Relaxed structures from a DFT study of interstitial N near the interface of amorphous SiO2 on amorphous InGaZnO4

They can include metastable forms and reference structures, such as a clean host or a free molecule. Learned potentials proposed many of the starting structures, and made any amorphous part.

A periodic cell (Ga20In20NO150Si35Zn20, charge +2, net moment 1 μB), relaxed in r2SCAN:
246
Lattice="11 0 0 0 11 0 0 0 26.3236" pbc="T T T"
O 4.833 10.278 0.006
Si 9.376 10.055 0.112
O 7.687 9.909 0.225
O 6.834 1.83 0.355
O 4.775 3.663 0.395
O 9.834 0.521 0.47
Zn 8.898 2.123 0.573
N 2.272 2.592 0.555
Zn 0.445 5.779 0.611
O 1.564 7.451 0.565
Ga 6.343 0.121 0.728
In 5.393 5.666 0.84
O 2.242 10.595 0.808
O 2.433 3.755 0.859
O 9.551 6.05 0.938
O 6.631 7.375 1.13
O 10.033 8.996 1.189
In 8.589 7.551 1.879
Ga 0.85 8.65 1.973
O 8.96 3.214 2.173
In 1.916 1.036 2.267
O 0.814 4.816 2.354
O 6.019 10.779 2.497
O 4.385 5.441 2.695
Zn 4.58 9.395 2.73
O 2.674 8.462 2.874
Ga 10.538 3.607 2.952
Zn 2.678 4.382 2.962
O 0.728 10.255 3.145
O 5.958 2.824 3.191
O 10.87 7.487 3.161
O 0.377 2.01 3.302
Zn 7.807 2.419 3.443
O 3.488 10.952 3.423
O 3.039 2.573 3.561
O 8.09 8.516 3.684
Ga 5.588 4.514 3.807
Zn 3.646 7.013 3.788
Zn 7.364 10.272 3.864
O 7.033 5.626 3.994
In 5.034 1.202 4.072
Zn 0.553 5.942 4.138
O 8.526 0.8 4.249
Ga 2.207 9.833 4.19
O 5.089 8.236 4.313
O 10.244 4.442 4.632
O 2.439 5.703 4.606
In 10.607 0.607 4.674
In 9.86 8.229 4.825
Zn 6.794 7.394 4.9
Ga 2.542 2.167 5.294
O 6.163 10.878 5.325
O 1.696 0.549 5.459
O 4.772 4.559 5.473
In 8.316 4.899 5.499
O 7.223 3.103 5.626
O 2.596 8.988 5.741
O 10.554 9.838 5.816
O 8.606 6.937 5.924
O 4.246 1.857 5.993
O 0.21 6.948 6.041
Zn 5.022 9.31 6.023
Ga 3.128 4.971 6.242
In 7.878 1.207 6.383
O 10.053 1.811 6.365
O 1.844 3.523 6.384
Zn 10.823 3.6 6.429
Ga 1.767 7.646 6.666
Ga 5.611 3.489 6.777
O 6.226 7.939 6.97
O 2.932 6.411 7.331
In 1.991 10.521 7.312
O 9.419 4.749 7.366
Ga 9.958 6.61 7.484
O 8.148 10.514 7.55
O 4.21 10.137 7.612
Ga 4.517 0.949 7.743
O 6.126 1.829 7.697
O 6.595 4.886 7.704
Zn 10.017 9.861 7.699
O 3.989 3.94 7.919
Ga 7.52 8.826 7.933
O 1.532 8.643 8.249
O 2.752 1.274 8.303
O 9.227 8.122 8.3
Zn 10.323 1.649 8.403
Ga 2.365 3.07 8.439
Zn 5.704 6.603 8.39
O 0.32 0.009 8.519
O 8.469 2.215 8.557
Ga 7.947 4.016 8.675
O 0.356 6.155 8.741
O 0.522 3.245 8.764
In 2.273 6.919 9.413
Ga 6.829 1.456 9.491
O 4.324 7.614 9.457
O 6.824 9.078 9.641
Ga 10.761 4.688 9.663
O 5.037 0.684 9.752
Zn 4.814 4.11 9.82
In 4.745 9.585 9.794
O 6.585 3.286 10.033
O 8.932 4.919 9.975
Zn 0.87 9.619 10.024
O 3.099 3.056 10.253
O 6.284 6.139 10.415
O 3.487 5.556 10.568
O 2.808 10.085 10.749
In 3.039 1.109 10.844
O 10.225 10.296 10.823
O 7.646 0.721 10.988
In 8.301 9.584 10.989
O 1.375 7.989 11.092
Ga 7.924 5.899 11.22
O 0.568 4.992 11.296
Ga 4.766 6.753 11.291
O 9.791 2.563 11.425
Zn 2.407 4.27 11.574
Ga 10.463 0.876 11.749
O 8.938 7.356 11.685
O 1.201 1.48 11.901
In 7.787 2.716 11.877
O 4.769 8.524 12.021
In 0.148 6.895 12.355
O 5.697 2.603 12.512
Zn 10.766 3.797 12.635
O 7.583 4.705 12.588
In 2.685 8.956 12.724
O 7.559 9.466 12.94
O 3.573 1.065 12.952
O 4.537 5.797 13.052
O 9.896 0.055 13.389
O 2.17 6.952 13.432
Si 5.028 1.459 13.502
O 2.404 4.253 13.465
O 10.239 5.474 13.599
Zn 8.528 7.88 13.607
Ga 5.74 9.145 13.562
O 5.893 0.128 13.691
O 10.444 8.407 13.686
Zn 7.884 0.211 13.806
O 1.352 10.262 13.805
In 5.938 4.401 13.85
Si 3.078 5.674 13.898
In 1.722 1.545 13.961
O 8.207 2.115 14.013
O 10.877 2.623 14.156
Si 10.799 9.906 14.15
O 6.592 7.677 14.42
O 4.046 9.215 14.499
O 5.056 2.604 14.675
Si 9.468 2.55 14.974
Si 9.798 5.454 15.155
O 8.677 6.649 15.36
O 9.126 4.037 15.52
O 3.494 5.675 15.465
O 6.416 5.236 15.585
Si 7.029 6.693 15.649
O 10.352 10.042 15.709
O 2.306 1.852 15.839
O 0.089 5.713 16.064
Si 4.046 9.604 16.101
O 9.698 1.553 16.216
O 5.359 10.532 16.281
O 7.879 10.758 16.403
O 2.737 10.39 16.603
Si 9.477 0.015 16.659
O 4.384 3.669 16.96
Si 3.628 5.089 16.977
O 4.268 8.325 17.034
Si 2.493 0.926 17.129
O 6.721 7.349 17.082
Si 6.503 0.146 17.222
O 6.276 1.747 17.319
O 2.125 4.945 17.577
Si 0.624 5.552 17.574
Si 4.95 2.5 17.91
Si 5.306 7.426 17.885
O 3.776 1.388 18.024
O 4.527 6.017 17.968
O 1.212 0.968 18.107
O 0.63 7.057 18.178
O 9.879 10.791 18.193
O 10.621 4.599 18.42
O 6.523 10.508 18.704
Si 10.908 0.751 19.019
O 10.089 2.126 19.254
O 5.377 3.121 19.341
O 5.747 8.059 19.312
O 2.649 8.175 19.528
Si 1.202 7.447 19.626
Si 10.386 3.64 19.703
Si 5.918 9.584 19.884
O 4.402 10 20.296
O 0.316 0.083 20.422
O 3.182 4.043 20.421
O 1.398 6.074 20.44
O 0.207 8.448 20.416
O 0.714 3.565 20.611
Si 4.767 3.881 20.618
O 9.187 4.214 20.65
O 5.335 5.391 20.803
Si 3.37 8.871 20.81
Si 1.821 4.641 21.015
O 6.787 9.703 21.23
Si 0.64 9.759 21.281
O 4.095 7.693 21.677
O 2.215 9.618 21.658
O 5.062 3.026 21.956
Si 5.078 6.451 21.997
Si 8.888 3.982 22.22
O 7.654 2.973 22.399
O 6.545 6.988 22.365
O 1.926 4.858 22.611
O 6.121 0.796 22.744
O 10.865 9.828 22.677
Si 6.795 10.323 22.75
Si 6.22 2.39 22.881
O 8.98 8.012 22.855
O 10.233 3.457 22.951
O 8.553 5.382 23.037
O 8.368 10.573 23.097
Si 7.893 6.883 23.204
O 4.423 5.625 23.261
Si 9.492 9.464 23.404
Si 2.974 5.113 23.793
O 6.118 9.358 23.838
O 5.962 2.826 24.417
Si 10.619 3.412 24.522
O 3.086 3.628 24.5
O 0.8 2.29 24.693
O 2.413 6.295 24.761
O 7.597 6.918 24.808
O 3.1 0.868 24.98
O 9.768 9.429 24.993
Si 2.365 2.307 25.052
O 2.835 9.059 25.131
O 10.992 4.861 25.188
O 9.213 3.105 25.282
In 8.772 5.254 25.561
In 6.208 8.408 25.632
Si 2.77 7.538 25.75
Si 3.239 10.464 25.876
Si 6.106 3.157 25.986
O 4.321 7.253 26.22
O 7.011 4.497 26.275

A periodic cell (Ga20In20NO150Si35Zn20, charge +2, net moment 1 μB), relaxed in r2SCAN:
246
Lattice="11 0 0 0 11 0 0 0 26.3236" pbc="T T T"
Zn 0.39 5.998 0.122
Si 9.37 10.071 0.106
O 4.789 10.312 0.071
O 7.675 9.963 0.183
O 6.779 1.867 0.358
O 9.826 0.536 0.478
O 4.732 3.703 0.504
O 1.554 7.525 0.466
Zn 8.863 2.118 0.584
Ga 6.326 0.144 0.737
O 2.194 2.564 0.762
O 9.56 6.09 0.812
O 2.139 10.469 0.812
In 5.464 5.801 0.863
O 6.678 7.473 1.126
O 10.041 9.012 1.179
N 0.699 4.65 1.751
In 8.658 7.546 1.887
Ga 0.896 8.658 1.936
Zn 3.499 3.602 1.97
In 1.829 0.999 2.186
O 8.844 3.199 2.197
O 1.687 4.966 2.434
O 6.078 10.796 2.507
O 4.448 5.378 2.654
Zn 4.644 9.359 2.7
O 2.676 8.406 2.833
Ga 10.451 3.544 2.91
O 10.921 7.401 3.126
O 5.904 2.823 3.18
O 0.724 10.219 3.165
O 0.361 2.017 3.291
O 3.511 10.883 3.32
Zn 7.747 2.386 3.515
O 3.098 2.459 3.465
Zn 3.674 6.934 3.679
O 8.155 8.526 3.669
Ga 5.644 4.528 3.83
Zn 7.394 10.262 3.886
In 5.005 1.147 4.049
O 7.099 5.63 3.953
Ga 2.258 9.798 4.135
O 5.134 8.189 4.245
O 8.551 0.79 4.283
Zn 0.687 5.983 4.297
O 10.36 4.508 4.518
In 10.649 0.613 4.696
In 9.934 8.236 4.797
Zn 6.843 7.407 4.886
O 2.476 6.166 4.978
Ga 2.573 2.228 5.221
O 6.149 10.854 5.311
O 1.743 0.6 5.42
O 4.801 4.59 5.467
In 8.395 4.928 5.458
O 7.277 3.125 5.572
O 2.693 9.041 5.721
O 10.606 9.843 5.811
O 8.641 6.964 5.892
O 4.275 1.898 5.957
Zn 5.003 9.284 5.982
O 0.238 7.01 6.093
O 10.088 1.862 6.346
O 1.888 3.594 6.299
Ga 3.207 5.009 6.315
In 7.915 1.219 6.392
Zn 10.89 3.628 6.442
Ga 1.952 7.557 6.545
Ga 5.642 3.483 6.746
O 6.229 7.935 6.944
O 9.464 4.767 7.314
In 2.012 10.507 7.26
O 3.074 6.415 7.479
Ga 10.01 6.637 7.503
O 8.193 10.498 7.499
O 4.254 10.149 7.606
Ga 4.534 0.961 7.702
O 6.158 1.829 7.666
O 6.61 4.883 7.677
Zn 10.058 9.822 7.689
O 4.021 3.914 7.908
Ga 7.526 8.829 7.902
O 1.572 8.624 8.171
O 2.77 1.275 8.266
O 9.223 8.118 8.313
Zn 10.352 1.645 8.376
Ga 2.399 3.062 8.445
Zn 5.649 6.618 8.356
O 0.348 0.01 8.482
O 8.492 2.218 8.532
Ga 7.959 4.021 8.648
O 0.552 3.259 8.718
O 0.373 6.149 8.759
In 2.278 6.966 9.415
Ga 6.841 1.465 9.489
O 4.346 7.652 9.5
O 6.842 9.115 9.609
O 5.054 0.718 9.74
Ga 10.783 4.678 9.67
Zn 4.84 4.143 9.819
In 4.766 9.62 9.773
O 8.946 4.925 9.939
O 6.608 3.295 10.012
Zn 0.909 9.636 9.977
O 3.119 3.066 10.247
O 6.282 6.131 10.396
O 3.503 5.573 10.563
O 2.826 10.103 10.738
In 3.063 1.123 10.847
O 10.248 10.312 10.776
O 7.677 0.738 10.988
In 8.337 9.565 10.952
O 1.374 8.017 11.09
Ga 7.931 5.908 11.185
O 0.578 4.992 11.303
Ga 4.777 6.777 11.286
O 9.821 2.591 11.404
Zn 2.43 4.292 11.568
Ga 10.479 0.891 11.707
O 8.949 7.357 11.665
O 1.216 1.488 11.889
In 7.812 2.748 11.854
O 4.773 8.537 12.037
In 0.157 6.9 12.35
O 5.716 2.614 12.506
O 7.597 4.729 12.57
Zn 10.796 3.803 12.655
In 2.692 8.966 12.72
O 7.555 9.461 12.889
O 3.587 1.081 12.951
O 4.543 5.81 13.057
O 9.904 0.064 13.339
O 2.173 6.96 13.426
Si 5.043 1.474 13.501
O 2.407 4.263 13.458
O 10.26 5.484 13.614
Zn 8.522 7.887 13.593
Ga 5.741 9.164 13.565
O 5.904 0.137 13.68
Zn 7.893 0.234 13.665
O 10.436 8.416 13.662
In 5.953 4.416 13.837
O 1.347 10.268 13.801
Si 3.082 5.682 13.898
In 1.724 1.537 13.953
O 8.213 2.122 13.977
Si 10.788 9.916 14.125
O 10.88 2.615 14.164
O 6.608 7.72 14.44
O 4.041 9.228 14.505
O 5.079 2.617 14.674
Si 9.458 2.547 14.963
Si 9.791 5.456 15.162
O 8.674 6.655 15.361
O 9.111 4.035 15.501
O 3.478 5.678 15.471
O 6.405 5.262 15.573
Si 7.028 6.714 15.658
O 10.31 10.051 15.672
O 2.336 1.858 15.819
O 0.061 5.702 16.105
Si 4.034 9.621 16.105
O 9.657 1.549 16.209
O 5.33 10.572 16.276
O 7.852 10.738 16.46
O 2.715 10.394 16.608
Si 9.448 0.008 16.653
O 4.385 3.678 16.976
Si 3.613 5.091 16.983
Si 2.488 0.938 17.119
O 6.713 7.349 17.099
O 4.269 8.352 17.05
Si 6.473 0.154 17.242
O 6.27 1.758 17.35
O 2.111 4.931 17.583
Si 0.603 5.514 17.608
Si 4.936 2.504 17.929
Si 5.294 7.432 17.896
O 3.763 1.39 18.028
O 4.504 6.028 17.971
O 1.194 1.013 18.076
O 9.898 10.768 18.172
O 0.595 6.999 18.256
O 10.613 4.546 18.453
O 6.438 10.511 18.722
Si 10.911 0.737 19.001
O 10.062 2.085 19.275
O 5.722 8.048 19.337
O 5.336 3.108 19.377
O 2.606 8.111 19.596
Si 10.341 3.598 19.735
Si 1.151 7.399 19.706
Si 5.863 9.577 19.905
O 4.346 9.955 20.347
O 0.355 0.059 20.386
O 3.096 4.033 20.361
O 0.155 8.429 20.456
Si 4.669 3.857 20.631
O 9.103 4.155 20.647
O 1.319 6.054 20.579
O 0.637 3.541 20.69
O 5.245 5.356 20.856
Si 3.321 8.825 20.871
Si 1.772 4.595 21.071
O 6.75 9.738 21.238
Si 0.607 9.753 21.29
O 2.165 9.576 21.713
O 4.032 7.654 21.755
O 4.896 2.999 21.985
Si 5.024 6.416 22.053
Si 8.788 3.952 22.217
O 6.501 6.984 22.335
O 7.485 3.04 22.432
O 1.983 4.711 22.667
O 10.789 9.884 22.657
O 6.047 0.813 22.782
O 8.931 8.035 22.844
Si 6.731 10.348 22.758
Si 6.073 2.408 22.912
O 10.085 3.322 22.951
O 8.514 5.389 23.009
O 8.296 10.59 23.144
Si 7.85 6.894 23.169
O 4.422 5.593 23.351
Si 9.439 9.488 23.402
O 6.032 9.369 23.818
Si 2.959 5.09 23.88
O 5.796 2.844 24.455
Si 10.572 3.43 24.493
O 2.367 6.386 24.699
O 0.781 2.412 24.822
O 2.997 3.761 24.823
O 7.531 6.935 24.772
O 10.848 4.999 24.89
O 9.752 9.432 24.987
O 2.879 9.131 25.071
O 3.038 0.981 25.156
O 9.206 3.174 25.36
Si 2.282 2.424 25.452
In 8.681 5.266 25.485
In 6.206 8.473 25.613
Si 2.791 7.618 25.68
Si 3.191 10.518 25.904
Si 6.024 3.17 26.009
O 6.905 4.537 26.231
O 4.325 7.289 26.184

A periodic cell (Ga20In20NO150Si35Zn20, charge +2, net moment 1 μB), relaxed in r2SCAN:
246
Lattice="11 0 0 0 11 0 0 0 26.3236" pbc="T T T"
O 7.024 4.497 0
Si 9.339 10.052 0.121
N 1.919 2.851 0.231
O 7.648 9.929 0.209
O 6.77 1.873 0.344
O 4.7 3.776 0.257
O 9.787 0.52 0.48
Zn 8.879 2.143 0.47
Zn 0.461 5.697 0.537
O 1.523 7.452 0.549
Ga 6.312 0.154 0.72
In 5.372 5.703 0.821
O 2.272 10.724 0.818
O 9.571 6.034 0.866
O 6.614 7.395 1.125
O 2.608 2.701 1.236
O 9.99 8.988 1.205
In 8.583 7.491 1.862
Ga 0.806 8.566 1.979
O 9.017 3.174 2.118
O 0.921 4.704 2.252
In 1.964 0.92 2.439
O 6.018 10.756 2.489
O 4.404 5.356 2.688
Zn 4.639 9.323 2.768
Ga 10.607 3.535 2.893
Zn 2.73 4.256 2.938
O 2.68 8.361 2.87
O 10.845 7.388 3.14
O 5.989 2.757 3.194
O 0.747 10.145 3.18
O 0.399 1.936 3.33
Zn 7.845 2.339 3.338
O 3.523 10.831 3.516
O 3.098 2.489 3.7
O 8.091 8.464 3.675
Ga 5.619 4.449 3.811
Zn 3.668 6.919 3.782
Zn 7.385 10.232 3.844
O 7.059 5.571 3.968
In 5.042 1.162 4.12
Zn 0.596 5.868 4.099
O 8.54 0.766 4.238
Ga 2.23 9.675 4.203
O 5.098 8.156 4.332
O 10.294 4.377 4.577
O 2.457 5.608 4.595
In 10.615 0.554 4.713
In 9.861 8.16 4.814
Zn 6.814 7.33 4.91
O 6.19 10.817 5.326
Ga 2.568 2.099 5.411
In 8.361 4.824 5.448
O 1.693 0.497 5.507
O 4.799 4.511 5.481
O 7.225 3.069 5.656
O 2.624 8.913 5.78
O 10.544 9.769 5.806
O 8.614 6.861 5.904
O 0.22 6.89 6.025
Zn 5.041 9.262 6.043
O 4.283 1.795 6.064
Ga 3.152 4.922 6.248
In 7.881 1.168 6.383
O 10.054 1.775 6.376
O 1.857 3.485 6.439
Zn 10.844 3.555 6.417
Ga 1.761 7.581 6.692
Ga 5.637 3.455 6.806
O 6.249 7.904 6.982
O 9.437 4.694 7.341
O 2.945 6.358 7.34
In 2.031 10.468 7.343
Ga 9.963 6.553 7.472
O 4.234 10.101 7.639
O 8.175 10.484 7.557
O 6.163 1.784 7.731
O 6.602 4.854 7.739
Zn 10.04 9.809 7.695
Ga 4.545 0.913 7.806
O 4.012 3.898 7.938
Ga 7.536 8.801 7.945
O 2.767 1.238 8.344
O 9.237 8.07 8.278
O 1.534 8.596 8.262
Zn 10.343 1.609 8.415
Zn 5.721 6.575 8.406
Ga 2.381 3.041 8.473
O 0.335 10.963 8.516
O 8.499 2.189 8.586
Ga 7.971 3.986 8.678
O 0.373 6.109 8.725
O 0.537 3.197 8.806
In 2.283 6.883 9.428
Ga 6.865 1.432 9.515
O 4.332 7.593 9.466
Ga 10.779 4.655 9.674
O 6.846 9.061 9.653
O 5.059 0.656 9.787
Zn 4.84 4.088 9.834
In 4.766 9.556 9.83
O 8.949 4.918 9.964
Zn 0.874 9.599 10.034
O 6.609 3.261 10.053
O 3.123 3.037 10.279
O 6.296 6.125 10.424
O 3.505 5.534 10.58
O 2.814 10.066 10.767
O 10.236 10.288 10.833
In 3.044 1.089 10.861
O 7.67 0.705 11.021
In 8.315 9.569 11.01
O 1.381 7.972 11.091
Ga 7.94 5.89 11.219
O 0.592 4.987 11.298
Ga 4.779 6.738 11.3
O 9.799 2.562 11.431
Zn 2.428 4.254 11.596
O 8.945 7.355 11.686
Ga 10.464 0.872 11.755
O 1.206 1.465 11.911
In 7.797 2.714 11.895
O 4.784 8.516 12.024
In 0.156 6.892 12.357
O 5.698 2.608 12.52
Zn 10.783 3.794 12.632
O 7.588 4.707 12.594
In 2.691 8.955 12.733
O 3.576 1.064 12.97
O 7.57 9.457 12.959
O 4.548 5.801 13.062
O 9.901 0.052 13.398
O 2.177 6.959 13.434
Si 5.035 1.459 13.509
O 2.415 4.264 13.485
O 10.222 5.471 13.575
Zn 8.532 7.869 13.614
Ga 5.749 9.143 13.567
O 5.903 0.128 13.678
O 10.449 8.402 13.693
Zn 7.891 0.212 13.816
O 1.353 10.255 13.824
In 5.944 4.402 13.861
Si 3.088 5.686 13.907
In 1.72 1.528 13.974
O 8.215 2.12 14.023
O 10.887 2.627 14.152
Si 10.798 9.901 14.164
O 6.584 7.674 14.434
O 4.052 9.23 14.498
O 5.073 2.598 14.686
Si 9.481 2.559 14.975
Si 9.805 5.462 15.137
O 8.68 6.652 15.354
O 9.146 4.046 15.524
O 3.509 5.71 15.471
O 6.426 5.232 15.599
Si 7.033 6.692 15.659
O 10.341 10.04 15.721
O 2.278 1.857 15.854
O 0.116 5.749 16.008
Si 4.053 9.628 16.097
O 9.72 1.563 16.215
O 5.351 10.579 16.268
O 7.873 10.797 16.39
O 2.737 10.396 16.606
Si 9.474 0.032 16.662
O 4.356 3.696 16.969
Si 3.627 5.129 16.986
O 4.304 8.351 17.023
Si 2.484 0.929 17.14
O 6.744 7.347 17.097
Si 6.497 0.188 17.212
O 6.266 1.786 17.323
Si 0.62 5.624 17.532
O 2.119 5.016 17.577
Si 4.931 2.526 17.913
Si 5.326 7.45 17.89
O 3.77 1.401 18.024
O 4.534 6.047 17.977
O 1.214 0.957 18.132
O 0.604 7.145 18.104
O 9.858 10.829 18.202
O 10.597 4.678 18.36
O 6.527 10.539 18.687
Si 10.885 0.8 19.022
O 10.091 2.197 19.203
O 5.342 3.146 19.348
O 5.753 8.097 19.315
O 2.615 8.29 19.453
Si 10.351 3.723 19.641
Si 1.176 7.547 19.55
Si 5.918 9.629 19.876
O 1.394 6.169 20.346
O 4.4 10.056 20.271
O 3.142 4.108 20.408
O 0.178 8.529 20.36
O 0.248 0.163 20.453
O 9.114 4.295 20.541
O 0.664 3.682 20.573
Si 4.724 3.919 20.613
O 5.32 5.42 20.789
Si 3.34 8.943 20.756
Si 1.783 4.748 20.967
O 6.784 9.763 21.22
Si 0.605 9.816 21.266
O 4.042 7.737 21.601
O 2.188 9.687 21.614
Si 5.043 6.516 21.946
O 4.984 3.054 21.953
Si 8.798 4.052 22.106
O 7.578 3.025 22.268
O 6.499 7.079 22.315
O 1.872 5.026 22.555
O 6.102 0.837 22.743
O 10.848 9.828 22.676
Si 6.785 10.369 22.746
Si 6.182 2.436 22.841
O 10.143 3.53 22.819
O 8.94 8.044 22.859
O 8.462 5.425 22.963
O 8.358 10.612 23.106
O 4.393 5.717 23.224
Si 7.83 6.928 23.174
Si 9.47 9.488 23.41
Si 2.943 5.198 23.735
O 6.108 9.39 23.82
O 3.073 3.67 24.332
O 0.774 2.306 24.353
O 6.003 2.902 24.377
Si 10.58 3.422 24.366
O 2.405 6.336 24.769
O 7.531 6.915 24.78
O 3.055 0.947 24.939
Si 2.292 2.374 24.864
O 9.744 9.434 25
O 10.969 4.847 25.085
O 9.195 3.094 25.168
O 2.782 9.129 25.161
In 8.748 5.247 25.497
In 6.185 8.447 25.621
Si 2.744 7.595 25.753
Si 3.22 10.557 25.859
Si 6.067 3.209 25.955
O 4.293 7.324 26.237
O 4.82 10.351 26.267

A periodic cell (Ga20In20NO150Si35Zn20, charge +3), relaxed in r2SCAN:
246
Lattice="11 0 0 0 11 0 0 0 26.3236" pbc="T T T"
Si 9.369 10.063 0.119
O 7.681 9.928 0.222
O 6.805 1.854 0.377
O 4.762 3.728 0.408
O 9.825 0.531 0.485
N 2.251 2.58 0.526
Zn 8.879 2.13 0.588
Zn 0.44 5.783 0.592
O 1.555 7.457 0.563
Ga 6.338 0.132 0.728
O 2.552 3.687 0.843
O 2.258 10.628 0.794
In 5.406 5.719 0.858
O 9.549 6.05 0.924
O 6.633 7.416 1.137
O 10.024 9.005 1.202
In 8.593 7.548 1.882
Ga 0.843 8.627 1.979
O 8.956 3.216 2.187
In 1.907 1.008 2.287
O 0.855 4.774 2.303
O 6.023 10.771 2.495
O 4.395 5.442 2.703
Zn 4.595 9.378 2.735
Ga 10.548 3.6 2.938
O 2.677 8.446 2.874
Zn 2.696 4.378 2.989
O 0.734 10.233 3.145
O 5.957 2.819 3.183
O 10.867 7.456 3.155
O 0.366 1.992 3.291
O 3.495 10.935 3.423
Zn 7.812 2.434 3.479
O 3.028 2.554 3.548
O 8.098 8.507 3.692
Ga 5.603 4.509 3.808
Zn 3.651 7.006 3.801
Zn 7.378 10.266 3.855
O 7.047 5.622 4.002
In 5.045 1.188 4.067
Zn 0.561 5.927 4.144
Ga 2.219 9.813 4.19
O 8.537 0.792 4.258
O 5.096 8.225 4.319
O 10.261 4.436 4.619
O 2.444 5.679 4.602
In 10.616 0.592 4.674
In 9.869 8.218 4.825
Zn 6.803 7.385 4.914
Ga 2.555 2.153 5.298
O 6.18 10.863 5.318
O 1.7 0.536 5.451
O 4.777 4.543 5.469
In 8.323 4.894 5.515
O 7.248 3.085 5.6
O 2.6 8.976 5.743
O 10.558 9.828 5.818
O 8.624 6.93 5.934
O 4.26 1.843 5.98
O 0.224 6.942 6.035
Zn 5.04 9.298 6.026
Ga 3.14 4.956 6.254
In 7.888 1.189 6.383
O 10.082 1.797 6.375
O 1.857 3.512 6.38
Zn 10.846 3.595 6.421
Ga 1.774 7.639 6.674
Ga 5.622 3.478 6.773
O 6.242 7.923 6.971
O 2.943 6.407 7.327
In 2.006 10.513 7.308
O 9.454 4.739 7.366
Ga 9.971 6.608 7.482
O 4.222 10.118 7.605
O 8.146 10.505 7.568
Ga 4.526 0.929 7.743
O 6.137 1.812 7.669
O 6.633 4.882 7.659
Zn 10.018 9.855 7.693
O 4.009 3.938 7.925
Ga 7.528 8.808 7.948
O 2.758 1.264 8.27
O 9.246 8.12 8.306
O 1.541 8.648 8.255
Zn 10.342 1.65 8.415
Zn 5.707 6.575 8.389
O 8.492 2.204 8.522
Ga 2.392 3.053 8.456
O 0.318 10.998 8.534
Ga 7.955 4.005 8.671
O 0.375 6.159 8.735
O 0.546 3.239 8.779
In 2.288 6.919 9.415
Ga 6.84 1.432 9.451
O 4.338 7.585 9.458
Ga 10.761 4.695 9.638
O 5.054 0.659 9.73
O 6.846 9.032 9.663
In 4.763 9.557 9.8
Zn 4.841 4.089 9.862
O 6.621 3.264 9.978
O 8.935 4.913 9.97
Zn 0.9 9.627 10.028
O 3.136 3.032 10.258
O 6.252 6.056 10.426
O 3.449 5.547 10.589
O 2.82 10.088 10.739
O 7.678 0.667 10.918
In 3.102 1.103 10.931
O 10.293 10.31 10.876
In 8.359 9.554 10.982
O 1.365 7.989 11.084
Ga 7.902 5.852 11.242
O 0.518 4.978 11.308
Ga 4.758 6.704 11.326
O 9.763 2.499 11.416
Zn 2.339 4.246 11.533
O 8.91 7.333 11.684
Ga 10.561 0.877 11.854
O 1.254 1.595 11.948
In 7.747 2.65 11.869
O 4.762 8.492 12.015
O 5.705 2.51 12.392
In 0.141 6.905 12.367
Zn 10.572 3.835 12.591
O 7.593 4.643 12.603
In 2.688 8.935 12.737
O 7.582 9.472 12.934
O 3.584 1.068 13.017
O 4.55 5.704 13.059
O 9.886 0.043 13.422
O 2.179 6.866 13.379
Si 5.069 1.492 13.524
O 2.425 4.164 13.459
Ga 5.736 9.162 13.539
O 10.211 5.489 13.611
Zn 8.506 7.869 13.614
O 5.918 0.116 13.662
O 10.398 8.39 13.698
O 1.343 10.184 13.727
Zn 7.891 0.189 13.88
In 5.931 4.235 13.889
Si 3.098 5.617 13.893
In 1.89 2.017 13.971
O 8.193 2.102 14.037
O 10.835 2.678 14.107
Si 10.822 9.887 14.156
O 6.592 7.656 14.342
O 4.063 9.2 14.491
O 5.024 2.536 14.744
Si 9.462 2.559 14.982
Si 9.768 5.46 15.173
O 8.64 6.649 15.369
O 9.1 4.039 15.533
O 3.448 5.644 15.466
O 6.376 5.24 15.557
Si 6.984 6.693 15.614
O 10.383 10.032 15.72
O 2.123 2.012 15.947
O 0.06 5.727 16.074
Si 4.044 9.669 16.073
O 9.749 1.559 16.206
O 5.388 10.55 16.251
O 7.901 10.795 16.363
O 2.739 10.514 16.474
Si 9.507 0.022 16.65
O 4.392 3.723 17.026
Si 3.597 5.11 17
O 6.638 7.407 17.006
Si 2.462 0.988 17.131
O 4.199 8.424 17.067
Si 6.521 0.173 17.201
O 6.295 1.769 17.329
O 2.092 4.958 17.591
Si 0.596 5.573 17.587
Si 4.963 2.518 17.915
Si 5.254 7.492 17.863
O 3.78 1.411 17.989
O 4.47 6.09 17.956
O 1.235 0.921 18.174
O 0.614 7.08 18.186
O 9.871 10.803 18.193
O 10.586 4.626 18.432
O 6.543 10.52 18.677
Si 10.893 0.751 19.042
O 10.089 2.139 19.245
O 5.749 8.086 19.29
O 5.381 3.093 19.372
O 2.644 8.209 19.523
Si 1.206 7.467 19.629
Si 10.364 3.655 19.705
Si 5.927 9.611 19.864
O 4.412 10.027 20.283
O 3.164 4.017 20.42
O 1.426 6.09 20.431
O 0.211 8.453 20.438
O 0.26 0.092 20.46
O 0.687 3.593 20.62
Si 4.75 3.872 20.625
O 9.157 4.213 20.655
O 5.301 5.391 20.797
Si 3.375 8.903 20.8
Si 1.815 4.65 21.008
O 6.796 9.731 21.213
Si 0.638 9.768 21.298
O 4.098 7.72 21.666
O 2.222 9.657 21.651
O 5.036 3.038 21.981
Si 5.066 6.465 21.981
Si 8.868 3.988 22.225
O 6.545 6.981 22.343
O 7.629 2.992 22.427
O 1.919 4.869 22.608
O 10.882 9.815 22.709
Si 6.802 10.335 22.737
O 6.119 0.804 22.762
Si 6.197 2.399 22.895
O 8.973 8.017 22.868
O 10.212 3.45 22.954
O 8.553 5.388 23.057
O 8.375 10.581 23.095
Si 7.88 6.891 23.2
O 4.413 5.65 23.259
Si 9.493 9.468 23.412
Si 2.97 5.128 23.783
O 6.126 9.356 23.815
O 5.928 2.835 24.436
Si 10.596 3.408 24.52
O 3.072 3.628 24.489
O 0.774 2.274 24.687
O 2.412 6.288 24.781
O 7.571 6.918 24.806
O 3.099 0.872 24.95
Si 2.345 2.295 24.986
O 9.761 9.435 25.005
O 2.825 9.067 25.13
O 10.991 4.847 25.187
O 9.195 3.108 25.294
In 8.756 5.261 25.545
In 6.211 8.431 25.617
Si 2.767 7.546 25.752
Si 3.246 10.472 25.858
Si 6.091 3.176 25.995
O 4.318 7.28 26.229
O 7 4.509 26.297
O 4.839 10.297 26.303
